{"formula": "bixbyite In2O3", "sg": "Ia-3", "case": "Zn on In's site next to Zn on In's site, charge -1, spin 1/2, on the In site with 6 O at a mean 2.18 Å and the In site with 6 O at a mean 2.19 Å, about C1 symmetry, nucleus: In with 6 O at 2.14 to 2.21 Å, 3.97 Å from the atom with the most spin", "xc": "DD-PBE0 on HSE06 geometries", "remark": "this charge is never the stable one; the isotropic part lacks core polarization", "¹¹⁵In isotropic hyperfine constant [MHz]": -43.2, "¹¹⁵In anisotropic HF coupling A_aniso (A∥ = A_iso + 2A_aniso) [MHz]": 1.13}
{"formula": "zinc-blende InP", "sg": "F-43m", "case": "B on In's site next to interstitial H, charge 0, spin 1/2, about C3v symmetry, nucleus: In with 4 P at 2.55 to 2.56 Å, 6.29 Å from the atom with the most spin, mean of 3 alike", "xc": "PBEsol on HSE06 geometries", "remark": "this charge is never the stable one; the isotropic part lacks core polarization", "¹¹⁵In isotropic hyperfine constant [MHz]": 40.7, "¹¹⁵In anisotropic HF coupling A_aniso (A∥ = A_iso + 2A_aniso) [MHz]": 3.33}